Calculations on AuPt4Y in F-43m, No. 216 with PBEsol with spin–orbit coupling yield a phonon energy below which half of the resistivity at 77 K lies of 5.0 meV.
With r²SCAN, we obtain for Tb2PtAl6Si4 in R-3m a phonon energy below which half of the resistivity at 77 K lies of 13 meV.
Calculations on Mo3Ta in Immm, No. 71 with PBEsol with spin–orbit coupling yield a phonon energy below which half of the resistivity at 77 K lies of 22 meV.
With PBEsol with spin–orbit coupling, we obtain for IrMg3 in P6_3cm, No. 185 a phonon energy below which half of the resistivity at 77 K lies of 9.5 meV.
With r²SCAN, we obtain for PdRuP in F-43m, No. 216 a phonon energy below which half of the resistivity at 77 K lies of 16 meV.
With r²SCAN, we obtain for CaNi2Si2 in I4/mmm a phonon energy below which half of the resistivity at 77 K lies of 16 meV.
With r²SCAN, we obtain for A15 IrV3 in Pm-3n, No. 223 a phonon energy below which half of the resistivity at 77 K lies of 23 meV.
With r²SCAN, we obtain for NiAs-type NiPo a phonon energy below which half of the resistivity at 77 K lies of 11 meV.
With PBEsol with spin–orbit coupling, we obtain for B1 ThC a phonon energy below which half of the resistivity at 77 K lies of 16 meV.
With PBEsol with spin–orbit coupling, we obtain for Cu3Ti-type SnCu3 a phonon energy below which half of the resistivity at 77 K lies of 12 meV.
Calculations on Zn3Sc3N in Fd-3m, No. 227 with r²SCAN yield a phonon energy below which half of the resistivity at 77 K lies of 20 meV.
Calculations on CsCl-type LuCd in Pm-3m with r²SCAN yield a phonon energy below which half of the resistivity at 77 K lies of 10 meV.
Calculations on CsCl-type RuZr with r²SCAN yield a phonon energy below which half of the resistivity at 77 K lies of 20 meV.
With PBEsol with spin–orbit coupling, we obtain for Ti3ZrSb2P2 in P3m1, No. 156 a phonon energy below which half of the resistivity at 77 K lies of 19 meV.
Calculations on Pd20Y3P6 in Fm-3m, No. 225 with r²SCAN yield a phonon energy below which half of the resistivity at 77 K lies of 8.9 meV.
With r²SCAN, we obtain for Sr2Ni3CuSi2 in P3m1 a phonon energy below which half of the resistivity at 77 K lies of 16 meV.